intermetallic LaAu2 (space group P6/mmm, hexagonal) (r2SCAN structure) was studied in PBEsol + Boltzmann transport with a constant mean free path (remark: the same calculation in r2SCAN missed its lab check; the lattice has imaginary phonons at 295 K in one or more functionals), where its Hall carrier density at 295 K from the absolute value of the average Hall coefficient equals 7.27 ×10²² cm⁻³ and its μ_Hall/ℓ (T = 295 K, MFP ℓ in nm) equals 0.704 cm²/Vs.

lutetium gold telluride (Lu5Au2Te2) (space group Cmce, orthorhombic) (r2SCAN structure, axes b < c < a) was studied in r2SCAN with spin–orbit coupling + Boltzmann transport with a constant mean free path (remark: the same calculation in r2SCAN missed its lab check; without dispersion, so weakly bound layers or chains may lie too far apart; so anisotropic that a polycrystal's value can lie far from the mean), where its Hall carrier density at 295 K from the absolute value of the average Hall coefficient equals 1.25 ×10²² cm⁻³ and its μ_Hall/ℓ (T = 295 K, MFP ℓ in nm) equals 1.04 cm²/Vs.

Within r2SCAN with spin–orbit coupling + Boltzmann transport with a constant mean free path, intermetallic LaPtIn (space group P-62m, hexagonal) (r2SCAN structure) (remark: the same calculation in r2SCAN missed its lab check) is found to have a Hall carrier density at 295 K from the absolute value of the average Hall coefficient of 1.74 ×10²² cm⁻³ and a μ_Hall/ℓ (T = 295 K, MFP ℓ in nm) of 1.67 cm²/Vs.

lanthanum nickel silicide (LaNi2Si) (space group R-3m, rhombohedral) (r2SCAN structure) was studied in r2SCAN + Boltzmann transport with a constant mean free path (remark: this method missed its lab check; so anisotropic that a polycrystal's value can lie far from the mean), where its Hall carrier density at 295 K from the absolute value of the average Hall coefficient equals 2.40 ×10²² cm⁻³ and its μ_Hall/ℓ (T = 295 K, MFP ℓ in nm) equals 2.21 cm²/Vs.

Nb3Te (space group Pm-3n) (r2SCAN structure) was studied in HSE06 + Boltzmann transport with a constant mean free path (remark: the same calculation in r2SCAN missed its lab check), where its Hall carrier density at 295 K from the absolute value of the average Hall coefficient equals 1.97 ×10²² cm⁻³ and its μ_Hall/ℓ (T = 295 K, MFP ℓ in nm) equals 2.39 cm²/Vs.

Within r2SCAN + Boltzmann transport with a constant mean free path, C15 ZrMo2 (space group Fd-3m, cubic) (r2SCAN structure) (remark: this method missed its lab check; the bands' parts of the mean Hall coefficient nearly cancel, so unequal scattering could change even its sign) is found to have a Hall carrier density at 295 K from the absolute value of the average Hall coefficient of 30.9 ×10²² cm⁻³ and a μ_Hall/ℓ (T = 295 K, MFP ℓ in nm) of 0.168 cm²/Vs.

Within r2SCAN + Boltzmann transport with a constant mean free path, B2 TiRe (r2SCAN structure) (remark: this method missed its lab check) is found to have a Hall carrier density at 295 K from the absolute value of the average Hall coefficient of 3.65 ×10²² cm⁻³ and a μ_Hall/ℓ (T = 295 K, MFP ℓ in nm) of 2.73 cm²/Vs.

yttrium osmium boride (YOsB2) (space group Pnma, orthorhombic) (r2SCAN structure, axes b < a < c) was studied in PBEsol + Boltzmann transport with a constant mean free path (remark: the same calculation in r2SCAN missed its lab check), where its Hall carrier density at 295 K from the absolute value of the average Hall coefficient equals 5.80 ×10²² cm⁻³ and its μ_Hall/ℓ (T = 295 K, MFP ℓ in nm) equals 0.355 cm²/Vs.

Within PBEsol + Boltzmann transport with a constant mean free path, zirconium copper phosphide (Zr4CuP) (space group P4/mcc, tetragonal) (r2SCAN structure) (remark: the same calculation in r2SCAN missed its lab check) is found to have a Hall carrier density at 295 K from the absolute value of the average Hall coefficient of 4.32 ×10²² cm⁻³ and a μ_Hall/ℓ (T = 295 K, MFP ℓ in nm) of 0.881 cm²/Vs.

Within HSE06 + Boltzmann transport with a constant mean free path, B2 YRh (r2SCAN structure) (remark: the same calculation in r2SCAN missed its lab check; the mean Hall coefficient's sign depends on the scattering that is assumed) is found to have a Hall carrier density at 295 K from the absolute value of the average Hall coefficient of 63.5 ×10²² cm⁻³ and a μ_Hall/ℓ (T = 295 K, MFP ℓ in nm) of 0.0661 cm²/Vs.

Rh6Sn4B (space group P63/mmc) (r2SCAN structure) was studied in PBEsol + Boltzmann transport with a constant mean free path (remark: the same calculation in r2SCAN missed its lab check; so anisotropic that a polycrystal's value can lie far from the mean), where its Hall carrier density at 295 K from the absolute value of the average Hall coefficient equals 0.977 ×10²² cm⁻³ and its μ_Hall/ℓ (T = 295 K, MFP ℓ in nm) equals 1.83 cm²/Vs.

Within PBEsol + Boltzmann transport with a constant mean free path, tantalum chromium boride (Ta2CrB2) (space group P4/mbm, tetragonal) (r2SCAN structure) (remark: the same calculation in r2SCAN missed its lab check) is found to have a Hall carrier density at 295 K from the absolute value of the average Hall coefficient of 3.62 ×10²² cm⁻³ and a μ_Hall/ℓ (T = 295 K, MFP ℓ in nm) of 0.650 cm²/Vs.

ScRuGe (space group P-62m) (r2SCAN structure) was studied in PBEsol + Boltzmann transport with a constant mean free path (remark: the same calculation in r2SCAN missed its lab check; the mean Hall coefficient's sign depends on the scattering that is assumed; so anisotropic that a polycrystal's value can lie far from the mean; numerically unsure, as it hardly conducts in one direction), where its Hall carrier density at 295 K from the absolute value of the average Hall coefficient equals 0.540 ×10²² cm⁻³.

Within r2SCAN with spin–orbit coupling + Boltzmann transport with a constant mean free path, scandium palladium silicide (ScPdSi) (space group Pnma, orthorhombic) (r2SCAN structure, axes b < a < c) (remark: the same calculation in r2SCAN missed its lab check; so anisotropic that a polycrystal's value can lie far from the mean) is found to have a Hall carrier density at 295 K from the absolute value of the average Hall coefficient of 2.63 ×10²² cm⁻³ and a μ_Hall/ℓ (T = 295 K, MFP ℓ in nm) of 1.30 cm²/Vs.

C40 VSi2 (space group P6222) (r2SCAN structure) was studied in r2SCAN + Boltzmann transport with a constant mean free path (remark: this method missed its lab check; the bands' parts of the mean Hall coefficient nearly cancel, so unequal scattering could change even its sign), where its Hall carrier density at 295 K from the absolute value of the average Hall coefficient equals 13.3 ×10²² cm⁻³ and its μ_Hall/ℓ (T = 295 K, MFP ℓ in nm) equals 0.267 cm²/Vs.

intermetallic RbBi2 (space group Fd-3m, cubic) (r2SCAN structure) was studied in r2SCAN with spin–orbit coupling + Boltzmann transport with a constant mean free path (remark: the same calculation in r2SCAN missed its lab check; without dispersion, so weakly bound layers or chains may lie too far apart), where its Hall carrier density at 295 K from the absolute value of the average Hall coefficient equals 1.93 ×10²² cm⁻³ and its μ_Hall/ℓ (T = 295 K, MFP ℓ in nm) equals 1.50 cm²/Vs.

Within HSE06 + Boltzmann transport with a constant mean free path, LaPtGe (space group I41md) (r2SCAN structure) (remark: the same calculation in r2SCAN missed its lab check) is found to have a Hall carrier density at 295 K from the absolute value of the average Hall coefficient of 2.69 ×10²² cm⁻³ and a μ_Hall/ℓ (T = 295 K, MFP ℓ in nm) of 1.06 cm²/Vs.

strontium zinc germanide (SrZn2Ge2) (space group I4/mmm, tetragonal) (r2SCAN structure) was studied in LAK + Boltzmann transport with a constant mean free path (remark: the same calculation in r2SCAN missed its lab check), where its Hall carrier density at 295 K from the absolute value of the average Hall coefficient equals 2.14 ×10²² cm⁻³ and its μ_Hall/ℓ (T = 295 K, MFP ℓ in nm) equals 0.901 cm²/Vs.

Within LAK + Boltzmann transport with a constant mean free path, intermetallic ZrNiBi (space group F-43m, cubic) (r2SCAN structure) (remark: the same calculation in r2SCAN missed its lab check) is found to have a Hall carrier density at 295 K from the absolute value of the average Hall coefficient of 2.55 ×10²² cm⁻³ and a μ_Hall/ℓ (T = 295 K, MFP ℓ in nm) of 1.90 cm²/Vs.

Within LAK + Boltzmann transport with a constant mean free path, intermetallic Sc2Ni2In (space group P4/mbm, tetragonal) (r2SCAN structure) (remark: the same calculation in r2SCAN missed its lab check; so anisotropic that a polycrystal's value can lie far from the mean) is found to have a Hall carrier density at 295 K from the absolute value of the average Hall coefficient of 1.02 ×10²² cm⁻³ and a μ_Hall/ℓ (T = 295 K, MFP ℓ in nm) of 3.35 cm²/Vs.

molybdenum boride (Mo3B2) (space group P4/mbm, tetragonal) (r2SCAN structure) was studied in PBEsol + Boltzmann transport with a constant mean free path (remark: the same calculation in r2SCAN missed its lab check), where its Hall carrier density at 295 K from the absolute value of the average Hall coefficient equals 5.09 ×10²² cm⁻³ and its μ_Hall/ℓ (T = 295 K, MFP ℓ in nm) equals 1.38 cm²/Vs.

Within PBEsol + Boltzmann transport with a constant mean free path, intermetallic CaCdPb (space group P-62m, hexagonal) (r2SCAN structure) (remark: the same calculation in r2SCAN missed its lab check) is found to have a Hall carrier density at 295 K from the absolute value of the average Hall coefficient of 0.744 ×10²² cm⁻³ and a μ_Hall/ℓ (T = 295 K, MFP ℓ in nm) of 1.98 cm²/Vs.

Within LAK + Boltzmann transport with a constant mean free path, L12 LuGa3 (r2SCAN structure) (remark: the same calculation in r2SCAN missed its lab check) is found to have a Hall carrier density at 295 K from the absolute value of the average Hall coefficient of 8.60 ×10²² cm⁻³ and a μ_Hall/ℓ (T = 295 K, MFP ℓ in nm) of 0.787 cm²/Vs.

D023-ZrGa3 (space group I4/mmm) (r2SCAN structure) was studied in r2SCAN + Boltzmann transport with a constant mean free path (remark: this method missed its lab check; so anisotropic that a polycrystal's value can lie far from the mean), where its Hall carrier density at 295 K from the absolute value of the average Hall coefficient equals 5.38 ×10²² cm⁻³ and its μ_Hall/ℓ (T = 295 K, MFP ℓ in nm) equals 0.631 cm²/Vs.